At the scalar-relativistic r2SCAN level, an isolated pair of neutral Sc and Fe atoms (lowest electronic state found, spin-unrestricted) shows a number of excess majority-spin electrons at a distance of 0.6 Å of 1, a number of excess majority-spin electrons at a distance of 0.7 Å of 1, a number of excess majority-spin electrons at a distance of 0.8 Å of 1, a number of excess majority-spin electrons at a distance of 0.9 Å of 1, a number of excess majority-spin electrons at a distance of 1 Å of 1 and a number of excess majority-spin electrons at a distance of 1.1 Å of 1. At the scalar-relativistic r2SCAN level, an isolated Sc⁰–Rh⁰ atom pair (lowest electronic state found, spin-unrestricted) shows a number of excess majority-spin electrons at a distance of 1.4 Å of 0.00, a number of excess majority-spin electrons at a distance of 1.5 Å of 0.00, a number of excess majority-spin electrons at a distance of 1.6 Å of 0.00 and a number of excess majority-spin electrons at a distance of 1.8 Å of 0.00.